DFT results

BEEF-vdW gives Hf3Ga3AlTl5 in F222 a density of electronic states g(E) within roughly 0.4 eV on either side of the Fermi level of 0.390 states/eV per atom and a ΔE_mix vs. I4/mmm HfGaAl2 and I4/mmm HfGaTl2 of 25.48 meV/atom.

HSE06 gives Hf2Zr3C2N3(110) in I4/mmm (film thickness 9.2 Å) a computed band gap of 0.00 eV.